CaPtH4 (Immm) | HSE | theoretical band gap: 1.85 eV
IrPt8 (I4/mmm), (100) surface, 8.3 Å film | r²SCAN | mean distance to the nearest neighbour: 2.675 Å | distance between the film's outermost nuclei: 6.775 Å | shortest distance between two atoms: 2.651 Å
LaCuO3 (Pbcm), (010) surface, 12.6 Å film | r2SCAN+D3(BJ) | ionization energy: 4.85 eV
Cd2HgSe2Te (Cm), (010) surface, 6.6 Å film | SG4 (remark: doubtful: it includes the strain energy of another functional's geometry) | surface energy: 0.24 J/m²
EuHg (Pm-3m), (110) surface, 5.4 Å film | HSE | work function: 2.85 eV
Sr2LaTaO6 (P21/c), neutral missing Sr atom (VSr), 40-atom cell | GGA-PBEsol | net spin moment of the cell: 0.000 μB
full-Heusler HfNi2Sn (Fm-3m), W substituting for Hf (WHf), 1 in 8 | LDA | density of states within about 0.4 eV of the Fermi level: 0.490 states/eV per atom
TiVO4 (P21/m), (010) surface, 11.0 Å film | GGA-PBEsol | magnetic moment: 0.17 μB per atom
LiLuS2 (R-3m) | HSE | lattice constant a: 3.826 Å | lattice constant c: 18.41 Å | density: 5.250 g/cm³ | mean distance to the nearest neighbour: 2.685 Å | mean distance from S to its 6 nearest neighbours: 2.690 Å; vs lab value: a = 3.813, c = 18.41 Å (α-NaFeO2 type, X-ray diffraction)
rock-salt titanium nitride, Re substituting for Ti (ReTi), 1 in 16 | r²SCAN (remark: doubtful) | substitution energy: 5.14 eV
CoPt3Cu2 (Pmm2), (110) surface, 6.5 Å film | HSE | theoretical band gap: 0.00 eV
Cd3Hg2S2Te3 (Cm) | Stillinger-Weber (force field) (remark: without LO-TO splitting) | highest zone-center phonon: 344 cm⁻¹